With r2SCAN+SOC, we obtain for a (11-20)-oriented surface of SnHfS$_{2}$ (space group R-3m) (thickness t = 13.9 Å) a calculated band gap of 0.00 eV. Calculations on Al$_{6}$Ni$_{4}$PtIr (space group P1) with DFT-HSE06 yield a N(E) within ~0.4 eV of E$_{F}$ of 0.258 states/eV per atom. With DFT-r2SCAN, we obtain for As substituting for O in MgCdZn2O4 (space group I-4) (1 in 16) a unit-cell edge length a of 4.742 Å, a c of 9.486 Å, an average distance from the dopant site to its 4 nearest neighbors of 2.405 Å and a relative change in mean atomic volume of 4.228 %. Calculations on a neutral missing S atom (next to 2 Nb and 1 Ni) in Nb$_{2}$NiS$_{6}$ (space group C2/m) (relative to the pure elements, supercell of 27 atoms) with rVV10 yield a formation energy E$_{f}$ of 2.23 eV. With DFT-r2SCAN, we obtain for a nanosheet of CoMn$_{2}$O$_{6}$ (space group P-31m) (2-layer) a total magnetic moment per atom of 0.78 μ_B/atom. With vdW-DF-C09, we obtain for a (010)-oriented surface of CuPd$_{3}$Fe (space group Cmcm) (thickness t = 8.9 Å) a N(E) within ~0.2 eV of E$_{F}$ of 0.488 states/eV per atom, a spin polarisation in the vicinity of the Fermi level of -32.64 % and a maximum atom-resolved spin moment of 3.323 μB. Calculations on a (001)-oriented surface of Pd$_{12}$Mo (space group Im-3) (thickness t = 3.7 Å) with DFT-r2SCAN yield an E$_{vac}$ − E$_{F}$ of 4.67 eV. Calculations on a nanosheet of Mo$_{2}$SeTe$_{3}$ (space group Cm) (3-layer) with DFT-HSE06 yield a calculated lowest direct bandgap of 1.024 eV and a hole conductivity effective mass (directional harmonic mean) of 0.616 m₀. Calculations on a neutral N interstitial in CaGa2SiN4 (space group I-42m) (32-atom cell, from the pure elements) with DFT-PBEsol yield a formation energy E$_{f}$ of 3.49 eV. With DFT-r2SCAN, we obtain for a (010)-oriented surface of TaSrF$_{7}$ (space group P2$_{1}$/m) (thickness t = 3.6 Å) a surface formation energy of 0.38 J/m². With PET-OMat-S (machine-learned potential), we obtain for Ni$_{5}$Fe (space group P4/mmm) a modulus of rigidity (Hill average) of 88.71 GPa, a modulus of elasticity (Hill average) of 229.3 GPa, a C11 of 339.3 GPa, a C12 of 64.19 GPa, a C13 of 146.3 GPa and a C33 of 265.6 GPa. With DFT-r2SCAN, we obtain for a (001)-oriented surface of Mo$_{2}$Nb (space group I4/mmm) (thickness t = 4.8 Å) a N(E) within ~0.2 eV of E$_{F}$ of 2.024 states/eV per atom. Calculations on Sc3C (space group Immm) with DFT-r2SCAN yield a unit-cell edge length a of 3.329 Å, a cell parameter along the b axis of 4.598 Å, a c of 10.24 Å, a ρ of 3.111 g/cm^3, an average nearest-neighbor distance of 2.280 Å and a Sc–neighbour distance averaged over the 2 closest atoms of 2.282 Å. Calculations on α-CTa2 (space group P-3m1) with DFT-r2SCAN yield a unit-cell edge length a of 3.113 Å, a c of 4.947 Å, a ρ of 14.95 g/cm^3, an average nearest-neighbor distance of 2.192 Å and a shortest interatomic contact of 2.192 Å. In the lab, it shows a = 3.091 Å (α, hexagonal) and a density of 15.1 g/cm³ (298 K). With AM05, we obtain for a neutral Al antisite on the Mo site (8-fold site) in Al$_{2}$Mo$_{4}$WTa (space group R-3m) (calculated in a cell of 32 atoms) a N(E) within ~0.4 eV of E$_{F}$ of 0.884 states/eV per atom. Calculations on RbCdInBr6 (space group P312) with DFT-PBEsol yield a mean high-frequency relative permittivity of 3.295 and an isotropically averaged refractive index n(λ → ∞) of 1.815.